formula; space group; functional; remark; E_mix (ref. In2AlF6 and In2GaF6, both C2/m) [meV/atom]
In4AlGaF12; C2/m; PET-MAD-S 1.6 (machine-learned potential); doubtful: the cell and its end members may not have kept one structure; 1.369